r2SCAN + T-matrix and Boltzmann transport gives a La_C center in 3C-SiC in F4̄3m (charge state +3, off-center La, free-carrier scattering neglected, defect concentration 1×10²⁰ cm⁻³) (remark: this method missed its lab check on dopants that give free carriers; may not be converged in the phonon mesh) a lattice thermal conductivity at 300 K with defect scattering from the mass difference only of 184 W/mK.